Calculated properties

formula  symmetry  method  dense-line contrast of the mask [%]  mask-induced best-focus difference between two pitches [nm]
ScAl2Ge2 (scandium aluminum germanide)  P-3m1  Meep, on r²SCAN  91.3  14.3
Sr3Ca3Ru4O14  P1  Meep, on r²SCAN  99.9  8.4
SmMn6Ge6 (samarium manganese germanide)  P6/mmm  Meep, on r²SCAN  92.6  8.2
LiAu4In  C2/m  Meep, on r²SCAN  95.9  9.3